First-principles data

RbZr$_{2}$(AsO$_{4}$)$_{3}$ (R$\bar{3}$c) by a fit to the RPA's screening (on r²SCAN's bands) -> range-separation parameter 1.27 Å⁻¹
titanium indium nitride (Ti$_{2}$In$_{2}$N) (R$\bar{3}$m) by the RPA on formation and cohesion (on r²SCAN's orbitals) -> cohesive energy in the random-phase approximation 4.62 eV/atom
Cu2SnTeSe2 (Imm2), neutral Cu vacancy, Cu-rich by r2SCAN -> defect formation enthalpy ΔH$_{f}$ 0.31 eV
platinum tin telluride (PtSn$_{15}$Te$_{16}$) (Im$\bar{3}$m) by r²SCAN+rVV10 -> theoretical density 6.78 g/cc, energy relative to the most stable decomposition products 64 meV per atom, cohesive energy per atom 3.31 eV/atom, density of states at the Fermi level 0.26 per eV per atom
HfRh3 (Pm-3m) by r2SCAN -> bulk modulus 240 GPa
RhTe2 (Pa-3), (100) surface by RPBE -> ΔE$_{ads}$ of undissociated O$_{2}$ at the RPBE level -0.11 eV
ScTi2Al5 (I4/mmm), interstitial P by r2SCAN -> V(host + one P atom) − V(host) 16.6 Å³, M$_{tot}$(host cell + one P atom) − M$_{tot}$(host cell) 1.89 μB
TlEr3Te2 (Immm), neutral Tl vacancy, Tl-rich by r²SCAN+rVV10 -> defect formation enthalpy ΔH$_{f}$ 2.32 eV
cadmium indium oxide (CdIn$_{5}$O$_{8}$) (F$\bar{4}$3m), (100)-oriented surface by r2SCAN (remark: on (100), next to In and O) -> E$_{a}$(H$_{2}$(g) dissociative adsorption, r2SCAN) 0.612 eV, r2SCAN transition-state energy for H$_{2}$ dissociation 0.61 eV
lanthanum nickel silicide (La$_{3}$Ni$_{2}$Si$_{3}$) (Cmcm) by r2SCAN -> average formation energy E$_{f}$ for a vacancy set 1.66 eV
zirconium tin fluoride (ZrSnF$_{6}$) (P2/c) by r²SCAN+rVV10 -> crystal elongation from the Wulff construction 1.44, equilibrium crystal shape (ECS) flatness 1.39, relative area of the most exposed facet family in the Wulff construction 43 %, weighted surface energy γ̄ (Wulff shape) 0.326 J/m², 5 nm particle formation energy -3.436 eV/atom, sphericity (Wulff construction) 0.83
titanium bismuth hydride (TiBiH) (P4/nmm) by r²SCAN+D4 -> theoretical density 8.42 g/cc, energy relative to the most stable decomposition products 1 meV per atom, density of states at the Fermi level 0.46 per eV per atom
Sr$_{16}$Y$_{7}$Bi$_{8}$SnO$_{48}$ (P$\bar{1}$) by r²SCANh -> calculated energy gap 0.00 eV
W11MoO36 (Pmmm), (001) surface by r²SCAN+rVV10 -> EA (semi-local DFT) 7.13 eV, ionisation energy I at the semilocal level 7.97 eV
ZnIn2GeN4 (I-42m), (102) surface by r2SCAN -> ionization potential 5.25 eV
GdWO$_{4}$Cl (C2/m) by r²SCAN+U -> theoretical density 5.82 g/cc, energy relative to the most stable decomposition products -10 meV per atom
rhombohedral Bi2Te3 (R-3m) by HSE06 -> calculated E$_{g}$^dir 0.90 eV, calculated E$_{g}$^SOC 0.07 eV [expt.: smallest direct gap = 0.18 eV, band gap = 0.15 eV (0 K)]
intermetallic Ta$_{4}$Nb$_{4}$Ru (C2/m), (11$\bar{3}$)-oriented surface by r2SCAN -> γ$_{surf}$ 2.51 J/m²
InSi$_{2}$Bi (I$\bar{4}$2d) by r²SCAN+rVV10 -> calculated energy gap 0.00 eV
MgB$_{2}$C$_{2}$ (Ibam) by HSE06 -> calculated E$_{g}$^dir 1.55 eV
HfZn2Sn (P4/mmm) by r²SCAN+rVV10 -> shear elastic modulus 64 GPa, Young's modulus 160 GPa
rhenium silicide (ReSi) (P4/nmm), (112)-oriented surface by r2SCAN -> work function 4.99 eV
manganochromite (MnCr$_{2}$O$_{4}$) by HSE06 -> total magnetic moment per atom 0.29 Bohr magnetons per atom [expt.: saturation moment per atom = 0.166 μB (spinel, 0 K)]
Sc6Fe2Tl (Immm) by r2SCAN -> theoretical density 5.14 g/cc, energy relative to the most stable decomposition products 45 meV per atom, cohesive energy per atom 4.09 eV/atom, density of states at the Fermi level 0.70 per eV per atom